Calculated properties

PbS$_{4}$Si (space group I-4)
functional: DFT-HSE06
electron effective mass: 0.85 m0

Mg$_{2}$NiO$_{3}$ (magnesium nickel oxide) (space group Immm)
functional: PBEsol+U
calculated energy gap: 3.97 eV